Within PBEsol on HSE06 geometries, Pt incorporated on the Al sublattice (Pt_Al) in AlN (charge 0, spin 3/2, about C3v symmetry, nucleus: Al with 4 N at 1.89 to 1.91 Å, 5.02 Å from the atom with the most spin) (remark: the isotropic part lacks core polarization) is found to have an isotropic ²⁷Al hyperfine coupling a of 3.30 MHz and an axial ²⁷Al hyperfine coupling b (A∥ = a + 2b) of 0.47 MHz. Within r2SCAN on r2SCAN+rVV10 geometries, a Si atom (in Cl5Si2; bonded to 2 Cl and Si, and to N of the surface) of the adsorbed product of the step N-H* + Si2Cl6 → N-Si(SiCl3)Cl2* + HCl (SiCl3 = trichlorosilyl) on low-cristobalite SiO2(101) covered with NH2 at an areal density of 4.9 nm⁻² (adsorbed at a surface density of 0.61 × 10¹⁴ per cm²) (remark: one of several forms of this termination; the surface is metastable, as it has a lower form; the product may have lower forms) is found to have a Bader charge of Si (ground state) of 2.40 e, a Bader charge of Si (with the core hole, counting its charge) of 1.62 e and an adsorbate's gain of Bader electrons with the core hole (which overstates the charge transfer) of 0.32. AlH(CH3)2 adsorbed on the N(CH3)2-precovered (4.3 nm⁻²), Al/Sc-terminated Al3Sc(111) surface (supercell area of 1.16 nm²) was studied in rev-vdW-DF2, where its net Bader charge on the adsorbate equals 0.02 e, its work function change on adsorption equals 0.42 eV and its highest harmonic wavenumber of the adsorbate equals 3056 cm-1. Within r2SCAN+rVV10 with HSE06 band edges, interstitial Ag in α-GeSe (space group Pnma) (with chemical potentials relative to the elements of 0 eV for Ag) (remark: a lower state may be missing; not checked against measurements) is found to have a formation energy with Fermi level at valence band top (charge +1) of 0.55 eV, a formation energy with Fermi level at valence band top (charge 0) of 1.65 eV, a formation energy with Fermi level at valence band top (charge -1) of 2.50 eV and a formation energy with Fermi level in mid gap of 1.22 eV. Within DFT (r2SCAN), interstitial Cl diffusion in NbAl3 (space group I4/mmm, no. 139) (highest-energy transition state of (001) in-plane migration, Cl with 3 Al and 1 Nb neighbors) is found to have a shortest Cl-Al distance of 2.09 Å, a shortest Cl-Nb distance of 2.44 Å, a distance of Cl from the nearest ideal Al site of 1.45 Å and a length of Cl's hop of 1.76 Å. beryllium-doped GaP (F-43m) with a dopant concentration of 7.7×10²⁰ atoms/cm³ (3.12% of the gallium replaced) (neutral dopants arranged periodically, fixed undoped r2SCAN cell, without spin-orbit interaction) was studied in HSE06 on r2SCAN geometries (remark: this method missed its lab check), where its optical effective mass of the holes equals 0.453 m_e and its unscreened plasma energy equals 1.53 eV. aqueous [Co(C3H4N2)2(H2O)4]³⁺ (octahedral, singlet, ligand bound by 2 ring N, protonated at ring N ×2; ligand, in any protonation state: imidazole) was studied in ωB97M-V/SMD//B3LYP-D4 with no outer waters, where its Wiberg bond order from Co to the ligand's ring N equals 0.50, its lowest Wiberg bond order from Co to water equals 0.28 and its highest Wiberg bond order from Co to water equals 0.34. Within r2SCAN molecular dynamics, one impact of a neutral 25 eV He atom on F/Si(100) at a coverage of 13.5 atoms/nm² (starting from the clean p(2×2) buckled-dimer surface) (normally incident, aimed 0.72 Å from F at height 1.0 Å and 1.81 Å from Si at depth 0.2 Å, substrate temperature 0 K, depths relative to the highest substrate atom, negative above it) (remark: one trajectory, not a mean) is found to have a kinetic energy of the projectile (at 12.9 fs) of 17.92 eV, a kinetic energy of the projectile (at 15.1 fs) of 16.06 eV, a kinetic energy of the projectile (at 24 fs) of 4.82 eV, a kinetic energy of the projectile (at 25.1 fs) of 4.13 eV, a kinetic energy of the projectile (at 43.9 fs) of 5.92 eV and a kinetic energy of the projectile (at 58.9 fs) of 5.83 eV.